Compound	System	Theory	Result
P21/c phase of HfO2	in-plane cell vectors of the polar phase's (011) plane scaled by 0% biaxial strain, own orientation of lowest energy	r²SCAN+rVV10	mean Born dynamical charge of Hf 5.18 e; mean Born dynamical charge of O -2.59 e
o-Hf0.5Zr0.5O2 (Pca2₁, polar)	(101) growth plane, +2% biaxial strain, disorder represented by a single quasi-random Hf16Zr16O64 supercell	r²SCAN+rVV10	mean Born dynamical charge of Hf 5.25 e; mean Born dynamical charge of Zr 5.34 e; mean Born dynamical charge of O -2.65 e